r²SCAN+rVV10 gives a C atom (in a molecule with no bond to the surface; bonded to 2 H, O and C) of intact adsorbed EtOH on α-cristobalite SiO2(101) with 2.4 OSiMe3 and 2.4 OH per nm² (coverage 0.61 per nm²) (remark: one of several forms of this termination) a bond length C-H of 1.10 Å, a bond length C-O of 1.44 Å, a bond length C-C of 1.51 Å and a height above the adsorbate-free surface's top heavy atom of -1.2 Å.
r2SCAN predicts that F in an interstitial position in Al [Fm$\bar{3}$m] (remark: not checked against measurements) has a formation energy relative to that of F's most stable site of 0.32 eV.
r²SCAN+rVV10 predicts that Eu-substituted m-phase Hf$_{0.5}$Zr$_{0.5}$O$_{2}$ (P21/c) with a Eu cation fraction of 18.8% and a compensating O-vacancy fraction of 4.69% (σ = 0, single SQS configuration, Hf$_{13}$Zr$_{13}$Eu$_{6}$O$_{61}$) has a mean Bader charge of Eu of 2.20 e, a mean Bader charge of Hf of 2.72 e, a mean Bader charge of Zr of 2.66 e and a mean Bader charge of O of -1.36 e.
r²SCAN with semicore states gives an O atom (bonded to 4 In at 2.17 to 2.53 Å) in amorphous In-Ga-Zn oxide (In:Ga:Zn = 4:1:1) (defect-free, quenched sample 1) (remark: such values missed their lab check; a learned potential made the glass) a quadrupole coupling C_Q of ¹⁷O of 5.53 MHz.
r2SCAN gives an O atom (bonded to 2 In and 1 Zn at 2.02 to 2.22 Å) in indium zinc oxide (amorphous, 1 In per 1 Zn) (no defects, quench #3) (remark: such values missed their lab check; a learned potential made the glass) a quadrupole coupling C_Q of ¹⁷O of 2.21 MHz and a field-gradient asymmetry η of 0.88.
ωB97M-V/SMD//B3LYP-D4 predicts that the intermediate in the aqueous cleavage of the Al-F bond of AlF2(H2O)3-F by HF (3 further explicit waters, etchant at 1 mol/L, a path on which the metal first binds the new group; at this point: with the bond whole and a new group other than water on the metal) has a Al-F Wiberg bond order (bond to the leaving group) of 0.48, an intrinsic atomic orbital charge on the central Al of 1.60 e and an intrinsic atomic orbital charge on the leaving F of -0.64 e.
B3LYP-D4/C-PCM predicts that the first intermediate in the aqueous cleavage of the Si-Ge bond of Si(OSiH3)2(GeH3)-GeH3 (a cluster model of SiGe under its native oxide) by HF2⁻ (3 further explicit waters, etchant at 1 mol/L, associative path; at this point: adduct) has a Si-Ge distance (bond to the leaving group) of 2.406 Å, a Si-F distance (new bond) of 1.841 Å and an angle between the new bond and the bond to the leaving group of 89 degrees.
B2GP-PLYP-D3(BJ)//ωB97X-D3(BJ) gives the gas-phase dissociative electron attachment e⁻ + GaMe2(OSiH3) → GaMe(OSiH3) + CH3⁻ (remark: not checked against measurements) a thermochemical threshold energy at 0 K of 3.18 eV.